r²SCAN predicts that Tl₂Te₃O₇ [P-1] has a hole mass (at 21° from [1−10]) of 1.4 m_e, a hole mass (at 10° from c) of 2.2 m_e and a hole mass (at 16° from [110]) of 4.3 m_e.
r²SCAN+rVV10 predicts that Zr(NH₃)F₄ [P-1] has a hole mass (at 14° from the normal to the bc plane) of 1.1 m_e, a hole mass (at 19° from [1−1−1]) of 4.4 m_e and a hole mass (at 17° from b) of 6.0 m_e.
r²SCAN predicts that ZnHfN2 [P3m1] has a hole mass (in the ab plane) of 0.44 m_e and a hole mass (along c) of 1.6 m_e.
r²SCAN+rVV10 predicts that Ba2P2S6 [P21/c] has a hole mass (at 11° from c) of 1.4 m_e, a hole mass (along b) of 2.7 m_e and a hole mass (at 11° from the normal to the bc plane) of 5.0 m_e.
r²SCAN+rVV10 gives NaPaBr6 [C2/m] a hole mass (at 12° from c) of 2.9 m_e, a hole mass (along b) of 5.6 m_e and a hole mass (at 12° from the normal to the bc plane) of 7.0 m_e.
r²SCAN gives Na₂LiAlAs₂ [Ibam] a hole mass (along c) of 0.67 m_e, a hole mass (along a) of 0.72 m_e and a hole mass (along b) of 3.1 m_e.
r²SCAN gives Li3AgO3 [P42/mnm] a hole mass (in the ab plane) of 1.6 m_e and a hole mass (along c) of 11 m_e.
r²SCAN+U gives Ti₈O₁₅ [P1] a hole mass (along b) of 9.8 m_e and a hole mass (at 12° from the normal to the bc plane) of 22 m_e.